{"formula": "am-InGaZnO4", "case": "O vacancy (charge +1; the missing O was bonded to 2 In and 1 Ga; nearest metals In at 2.1 Å, In at 2.2 Å, Ga at 3.0 Å, In at 3.2 Å and Ga at 3.5 Å)", "xc": "HSE06 on r²SCAN geometries", "remark": "not checked against measurements; a learned potential made the glass; it may ionize in a larger cell; this form is never the stable one in HSE06", "square root of the second central moment of the full EPR spectrum due to In, Ga and H hyperfine interactions [mT]": 509.7, "root-mean-square width of the entire electron spin resonance spectrum arising from indium, gallium and hydrogen hyperfine interactions (neglecting the nucleus that broadens it most) [mT]": 54.9, "spin-density participation ratio normalised to a cell of about 170 atoms": 0.034}